At the DFT-r2SCAN level, the (100) surface of MoN (Pnma) (ending in N over 2 Mo) shows a work function of 5.60 eV. In experiments on MoN (phase not stated), the work function is 5.33 eV (capacitor top electrode material).
According to DFT-r2SCAN, the (103) surface of Sr3TiRuO7 (I4mm) (ending in O over TiO) has a work function of 4.57 eV.
According to DFT-r2SCAN, the (001) face of orthorhombic Mg$_{6}$Ir (Cmcm, No. 63) (outermost layer a half-occupied layer of Mg, subsurface Mg) has a work function of 3.23 eV.
At the DFT-r2SCAN level, the (010) face of orthorhombic Zr$_{3}$NiPt$_{2}$ZnAl$_{2}$ (Amm2, No. 38) (outermost layer a half-occupied layer of Al, subsurface ZrNiZn) shows a work function of 4.05 eV.